DFT results

According to rev-vdW-DF2, the band of the symmetric N-H stretch of hydrogen-bonded NH2 bonded to Si (one mode per cell) at the reacting site after the step N-H* + HfCp(NMe2)3 → N-Hf(C5H5)(NMe2)2* + HNMe2 on β-Si3N4(0001) with 6.0 NH2 and 6.0 NH per nm² (1.5 nm² cell) (remark: the product may have lower forms) has a mean length of the stretching bonds of 1.026 Å.
According to r2SCAN+rVV10, the band of the Al-N stretch of NH bonded to Al and N (mixed with the skeletal bend at NH2 bonded to Al and N; one mode per cell) at the reacting site after the step N2H4(g) → N2H3* + H* (at two bonded surface atoms (bare Al and bare N)) on clean AlN(10-10) (lateral cell size 1.2 nm²) (remark: the product may have lower forms) has a mean length of the stretching bonds of 1.884 Å, a Cartesian force constant between the bond's two atoms (along the bond) of 12.2 eV/Å² and a share of the named motion in the band of 46 %.
According to r2SCAN+rVV10, the band of the O-H stretch of hydrogen-bonded OH bonded to two Al (the highest in wavenumber of 3 such; one mode per cell) at the reacting site after the step O-H* + MoF6 → O-MoF5* + HF on hydroxylated α-Al2O3(0001), with 15.3 bridging OH per nm² (1.4 nm² cell) (remark: the product may have lower forms) has a mean length of the stretching bonds of 0.958 Å, a Cartesian force constant between the bond's two atoms (along the bond) of 50.5 eV/Å² and a hydrogen-bond length from H to F of 1.99 Å.
According to PBEsol, the band of the O-H stretch of OH bonded to Si (3 modes per cell) at the reacting site before the step O-H* + Hf(OMe)4 → O-Hf(OMe)3* + MeOH on α-cristobalite SiO2(101) with 4.9 single silanols per nm² (1.6 nm² cell) has a mean length of the stretching bonds of 0.979 Å.
At the rev-vdW-DF2 level, the band of the antisymmetric Hf-Cl stretch of Cl bonded to Hf (mixed with the skeletal bend at In bonded to six O; the higher in wavenumber of 2 such; one mode per cell) at the reacting site after the step O-H* + HfCl4 → O-HfCl3* + HCl on hydroxylated bixbyite In2O3(111) surface with 3.4 bridging OH/nm² (lateral cell size 1.8 nm²) (remark: the product may have lower forms) shows a mean length of the stretching bonds of 2.359 Å.
According to r2SCAN+rVV10, the band of the Si-H stretch of SiH bonded to three Si (8 modes per cell) on Si(100)-(2×1), with one H on each dimer atom (1.2 nm² cell) has a mean length of the stretching bonds of 1.493 Å and a Cartesian force constant between the bond's two atoms (along the bond) of 16.1 eV/Å².
At the PBEsol level, the band of the antisymmetric Zn-F stretch of F bonded to two Zn (mixed with the antisymmetric Zn-O stretch of O bonded to four Zn; the lower in wavenumber of 2 such; 4 modes per cell) on fluorinated wurtzite ZnO(10-10), with 11.9 F per nm² (lateral cell size 1.3 nm²) shows a mean length of the stretching bonds of 1.942 Å.
At the rev-vdW-DF2 level, the band of the antisymmetric N-H stretch of NH2 bonded to two Mo (one mode per cell) at the reacting site after the step NH3 → NH2* + H* (NH3 dissociates at a bond to H) on bare Mo(110) (1.1 nm² cell) (remark: the product may have lower forms) shows a mean length of the stretching bonds of 1.026 Å.
At the rev-vdW-DF2 level, the band of the Ge-Cl stretch of Cl bonded to Ge (mixed with the motion of the slab's own bonds; 8 modes per cell) on (2×1)-reconstructed Ge(100) surface with each dimer atom capped by a single Cl (lateral cell size 1.3 nm²) shows a mean length of the stretching bonds of 2.171 Å.
At the PBEsol level, the band of the O-H stretch of OH bonded to three La (8 modes per cell) on hydroxylated (0001) face of La2O3 in the hexagonal phase with an areal density of 10.0 OH per nm² (lateral cell size 1.2 nm²) (remark: one of several forms of this termination) shows a mean length of the stretching bonds of 0.974 Å.